Compound & Space group & Case & Method & Result \\
\hline
In2AlPAs2 & No. 8 & (010)-oriented surface, film 8.4 angstroms in thickness & HSE06@PBE & calculated smallest direct gap 1.867 eV \\
MgZn2O3 & No. 4 & lanthanum replacing magnesium (LaMg), site fraction 1/4 & DFT (PBE) & substitution energy 0.15 eV \\